Within r²SCAN, Ta4W3Ru (space group Pmmm) is found to have a volume per atom of 16.5 Å3/atom.
ZrAg9 (space group C2/m) was studied in r²SCAN, where its product of resistivity and electron mean free path along the least favourable axis equals 20.8 ×10⁻¹⁶ Ω m².
Within r²SCAN, LaPd2P (space group Cmcm) is found to have an absorption cross section per unit volume of a small sphere in water from 400 to 700 nm of 16 μm²/μm³ and an absorption cross section per unit volume of a small sphere in water from 700 to 1350 nm of 9.4 μm²/μm³.
Na2LiBr3 (space group C2/m) was studied in r2SCAN+rVV10, where its formation energy relative to the convex hull equals 11 meV atom⁻¹, its cohesive energy equals 3.16 eV per atom and its density ρ equals 3.40 g/cm3.